DFT results

- MoSi₂ in I4/mmm, freestanding 2.94-nm-thick (110)-oriented thin film, 13 atomic layers thick, top surface covered by an ordered hydrogen overlayer at 5.6 atoms nm⁻², T = 300 K, current ∥ [11̄0]: RPBE on rescaled r2SCAN geometries (remark: not checked against measurements) G_ball/W (ΔEF = -0.2 eV) 8.69 G₀/nm, G_ball/W (ΔEF = -0.1 eV) 7.86 G₀/nm, G_ball/W (ΔEF = +0.1 eV) 8.98 G₀/nm, G_ball/W (ΔEF = +0.2 eV) 8.55 G₀/nm
- TiSi2 in Cmcm, free-standing 1.07 nm thick (001) film, 6 atomic layers, 300 K, current along [1-10]: r2SCAN (remark: not checked against measurements) ballistic conductance per unit width 4.12 G₀/nm, ballistic conductance per unit cross-sectional area 0.299 ×10¹⁵ S/m², ratio of ballistic conductance per cross-sectional area to that of the bulk 1.26, ratio of electrical conductivity to that of the bulk for a common constant relaxation time 1.50
- NbAs in I4₁md, freestanding 1.13-nm-thick (112)-oriented thin film, [111̄] transport at 300 K, asymmetrically terminated film of 10 atomic planes, Nb-terminated top side decorated with ordered H adatoms at an areal density of 3.2 nm⁻²: PBEsol + non-self-consistent spin-orbit coupling on rescaled r2SCAN geometries (remark: not checked against measurements; functionals differ widely on its moments) G_ball/W (ΔEF = -0.2 eV) 1.80 G₀/nm, G_ball/W (ΔEF = -0.1 eV) 2.62 G₀/nm, G_ball/W (ΔEF = +0.1 eV) 3.18 G₀/nm, G_ball/W (ΔEF = +0.2 eV) 2.72 G₀/nm
- Nb in Im3̄m, freestanding 0.7-nm-thick (110)-oriented thin film, 3 atomic layers thick, top surface covered by an ordered oxygen overlayer at 6.4 atoms nm⁻², T = 300 K, current ∥ [001]: PBEsol on rescaled r2SCAN geometries (remark: not checked against measurements) G_ball/W (ΔEF = -0.2 eV) 10.8 G₀/nm, G_ball/W (ΔEF = -0.1 eV) 11.8 G₀/nm, G_ball/W (ΔEF = +0.1 eV) 11.1 G₀/nm, G_ball/W (ΔEF = +0.2 eV) 10.3 G₀/nm